When a Cl atom (in ClMoO2; bonded to Mo) of reacted MoO2Cl2 (split into ClMoO2 (on Si) and Cl (on Si)) on bare Si(111), with adatoms and rest atoms (2×2) (surface concentration Γ = 0.65 nm⁻²) is calculated with PBEsol ΔSCF on r2SCAN+rVV10 geometries (remark: its lab check passed, but had no case like this; the real surface's full reconstruction is left out; other products may be lower), the Cl 2p3/2 core-level binding energy (CLBE, from the surface's pre-adsorption vacuum level, aligned to one measured peak) is 203.51 eV.